Calculated properties

r2SCAN+SOC gives a (100)-oriented surface of CaTi2Ga4 (I4/mmm) (10.2 Å thick) a mean density of states in a window of roughly ±0.2 eV centred on E_F of 0.703 states/eV per atom.